Computed values

Gd3AuO6 [P-1], at 600 K by r²SCAN -> cubic anharmonic force as a percentage of the harmonic force at classical thermal displacements 22, percentage share of four-phonon interactions in the scattering of heat-conducting phonons 14, percentage of κ$_{lat}$ carried by phonon coherences 15
IrSF [R3m, No. 160], at 600 K by r2SCAN+rVV10 -> cubic anharmonic force as a percentage of the harmonic force at classical thermal displacements 20, percentage share of four-phonon interactions in the scattering of heat-conducting phonons 12, percentage of κ$_{lat}$ carried by phonon coherences 1
CaSi$_{2}$O$_{5}$ [P$\bar{1}$, No. 2], at 600 K by r²SCAN -> cubic anharmonic force as a percentage of the harmonic force at classical thermal displacements 17, percentage share of four-phonon interactions in the scattering of heat-conducting phonons 9, percentage of κ$_{lat}$ carried by phonon coherences 30
FrY3F10 [Fm-3m], at 300 K by r²SCAN -> cubic anharmonic force as a percentage of the harmonic force at classical thermal displacements 18, percentage share of four-phonon interactions in the scattering of heat-conducting phonons 6, percentage of κ$_{lat}$ carried by phonon coherences 13